Computed values

crystal & symmetry & functional & density of electronic states g(E) within roughly 0.2 eV on either side of the Fermi level [states/eV per atom] \\
\hline
tetragonal YNi2Cu4 & I4/mmm & r²SCAN+rVV10 & 0.474 \\
orthorhombic NbVB2 & Pmc21 & SG4 & 0.263 \\